mTASK predicts that ordered Sb2SSe0.5Te1.5 [Cm] has a calculated minimum vertical band gap of 0.909 eV. PET-MAD-S 1.6 (machine-learned potential) predicts that ordered KSn2Se0.5S3.5 [P1] has a GH of 8.83 GPa, an E_Hill of 22.79 GPa, a maximum phonon frequency at Γ (simulation cell) of 386.8 cm^-1, a mixing enthalpy with respect to Cm KSn2Se4 and Cm KSn2S4 of 0.967 meV per atom, a Poisson's ratio (Hill) of 0.291 and a longitudinal sound velocity vl (polycrystalline) of 2.982 km s⁻¹. r2SCAN+rVV10 gives the (001) CuMnBiSe3 surface [P21/m] (slab thickness = 16.5 Å) (remark: not the ground state) an electron affinity of 5.0 eV. HISS+SOC gives the (001) Pb2HgS3 surface [C2/m] (slab thickness = 12.0 Å) a calculated minimum vertical band gap of 1.961 eV. SevenNet-0 (machine-learned potential) gives a neutral vacant strontium site (Vac_Sr) in SrAg6As2 [P4/mmm] (36-atom supercell, referenced to the pure elements) a defect formation energy of 3.2 eV. DFT (PBEsol) gives a tellurium dopant on a bismuth site (Te_Bi) in a sheet of AlBiSe (substitution level 1/12) a calculated maximum gap around the Fermi energy of 0.713 eV and a calculated E_gap (HOMO-LUMO) of 0.000 eV. r2SCAN meta-GGA predicts that a lead dopant on a cadmium site (Pb_Cd) in B2 YbCd (substitution level 1/16) (remark: doubtful) has a N(E) within ~0.4 eV of EF of 5.508 states/eV per atom. DFT (PBEsol) predicts that Pd2Te3 [R-3m] has a N(E) within ~0.4 eV of EF of 0.536 states/eV per atom. r2SCAN+rVV10 gives Ta4VCrC4 [R-3m] a N(E) within ~0.4 eV of EF of 0.379 states/eV per atom, a DOS spin polarization near EF of 19.27 % and a largest atomic spin magnetic moment of 2.120 μB. r2SCAN meta-GGA predicts that Sb substituting for Pt in PtTe2 [P-3m1] (1 in 9) (remark: doubtful) has a substitutional energy of 1.6 eV. r2SCAN+D3(BJ)-ATM predicts that a sheet of NbSe2Cl2 [P-1] (2-layer-thick film) has an electron effective mass of 2.88 m₀. mBEEF predicts that a (110) film of FeP4 (thickness ~9 Å, Sb replacing the outermost P atoms) has an electron affinity of 4.0 eV. r2SCAN meta-GGA predicts that a manganese dopant on a nickel site (Mn_Ni) in IrNi3Si4 [R3] (substitution level 1/12) has a N(E) within ~0.4 eV of EF of 0.291 states/eV per atom. MS-PBEl gives Hf2TiMoC2N2 [C2] a N(E) within ~0.4 eV of EF of 0.341 states/eV per atom. r2SCAN meta-GGA gives the (110) AgIn5 surface [P4/mmm] (slab thickness = 4.6 Å) an E_surf of 0.5 J/m². DFT (PBEsol) gives the (110) GeSi2 surface [I41/amd] (slab thickness 12.4 Å, H-passivated) an electron affinity of 3.8 eV.